DFT results

TASK run on N-on-O substitutional defect near the amorphous SiO2/amorphous InGaZnO4 heterointerface, 2.5 Å into the amorphous InGaZnO4 from interface 1, at a site bonded to 1 Ga + 1 In + 1 Zn (remark: one site in one model; includes a wider rearrangement of the stack; not converged with the cell's size; the same calculation in HSE06 missed its lab check) finished: defect effective U parameter centered on charge state +1 = -1.03 eV, defect effective U parameter centered on charge state 0 = 0.46 eV
DFT-r2SCAN run on oxygen interstitial defect in amorphous In-Ga-Zn oxide of metal composition In:Ga:Zn = 3:1:1, at a site where it rests at charge 0 as a peroxide ion, with O bonded to Zn at 2.00 Å, In at 2.19 Å, In at 2.21 Å, and O bonded to In at 2.33 Å, In at 2.42 Å, Zn at 2.50 Å, In at 2.55 Å (remark: a learned potential made the glass; not checked against measurements, and a related check on crystals missed; a single hole may be bound too weakly; one site in one model; includes a lasting rearrangement of the glass) finished: defect correlation energy U_eff = -0.01 eV
HSE06 (relaxed in HSE06) run on self-trapped holes (a peroxide at charge +2) in amorphous In-Ga-Zn oxide (In:Ga:Zn = 5:1:3), on atoms within a few Å of an O site at the top of the valence band, originally bonded to Zn at 1.89 Å, In at 2.07 Å, In at 2.24 Å, In at 2.24 Å (remark: a learned potential made the glass; not checked against measurements, and a related check on crystals missed; one site in one model; the glass itself moved as HSE06 relaxed it) finished: defect correlation energy U_eff = -0.22 eV
DFT-HSE06 run on V_Si near the SiO2/4H-SiC(1-100) interface, 2.1 Å into the 4H-SiC from interface 2, at a site bonded to 4 C (remark: one site in one model; the defect moves or rebonds away from this site; includes a wider rearrangement of the stack; this method missed its lab check) finished: defect effective U parameter centered on charge state +1 = 1.33 eV, defect effective U parameter centered on charge state 0 = 0.83 eV, defect effective U parameter centered on charge state -1 = -0.66 eV
HISS run on C on Hf's site near the interface of monoclinic HfO2(001) on amorphous SiO2, 0.4 Å into the monoclinic HfO2 from interface 2, at a site bonded to 7 O (remark: one site in one model; includes a wider rearrangement of the stack; involves a charge at which the stack's own anions bond to each other; the same calculation in HSE06 missed its lab check) finished: defect effective U parameter centered on charge state +1 = -0.05 eV
HSE06 (relaxed in HSE06) run on interstitial O in amorphous In-Ga-Zn oxide (In:Ga:Zn = 2:1:3), at a site where it rests at charge 0 as a peroxide ion, with O bonded to Zn at 2.01 Å, Ga at 2.13 Å, Zn at 2.39 Å, and O bonded to Zn at 1.98 Å, Zn at 2.09 Å, In at 2.50 Å (remark: a learned potential made the glass; not checked against measurements, and a related check on crystals missed; one site in one model; includes a lasting rearrangement of the glass) finished: defect correlation energy U_eff = -0.63 eV
DFT-r2SCAN run on H interstitial near where HfO2 meets the (0001) face of GaN, 2.5 Å into the GaN from interface 1, the Ga face, (0001), of GaN against HfO2, bonded to 1 N at charge +1, bonded to 3 Ga at charge -1 (remark: one site in one model; the same calculation in HSE06 missed its lab check) finished: defect effective U parameter centered on charge state 0 = -1.75 eV
DFT-r2SCAN run on N on O's site in amorphous In-Ga oxide (In:Ga = 1:5), at an O site originally bonded to Ga at 1.84 Å, Ga at 1.85 Å, Ga at 2.14 Å (remark: a learned potential made the glass; not checked against measurements, and a related check on crystals missed; a single hole may be bound too weakly; one site in one model) finished: defect correlation energy U_eff = 0.67 eV
DFT-r2SCAN run on interstitial H near the HfO2/Si(001) interface, 0.2 Å into the Si from interface 1, the upper (001) face of Si against HfO2, bonded to 1 O at charge +1, bonded to 2 Hf at charge -1 (remark: one site in one model; its rebonding leaves an atom further out short of a bond; its depth differs with its charge; the same calculation in HSE06 missed its lab check) finished: defect effective U parameter centered on charge state 0 = -2.24 eV
HISS run on Ga-on-Hf substitutional defect near the amorphous HfO2/amorphous InGa3Zn2O8 heterointerface, 5.8 Å into the amorphous HfO2 from interface 2, at a site bonded to 7 O (remark: one site in one model; includes a wider rearrangement of the stack; involves a charge at which the stack's own anions bond to each other; the same calculation in HSE06 missed its lab check) finished: defect effective U parameter centered on charge state 0 = -1.76 eV
HISS run on interstitial O near the a-HfO2/a-InGaZnO4 interface, 1.1 Å into the amorphous InGaZnO4 from interface 1, bonded to 1 Hf + 1 O + 1 Zn at charge +2, bonded to 2 In + 1 Zn at charge -2 (remark: one site in one model; includes a wider rearrangement of the stack; the defect moves or rebonds away from this site; not converged with the cell's size; the same calculation in HSE06 missed its lab check) finished: defect effective U parameter centered on charge state +1 = -0.29 eV, defect effective U parameter centered on charge state 0 = -0.35 eV, defect effective U parameter centered on charge state -1 = 1.08 eV
HISS run on O vacancy near the interface of SiO2 on Si3N4 (model 2), 1.3 Å into the amorphous SiO2 from interface 1, at a site bonded to 2 Si (remark: one site in one model; includes a wider rearrangement of the stack; the same calculation in HSE06 missed its lab check) finished: defect effective U parameter centered on charge state -1 = 0.59 eV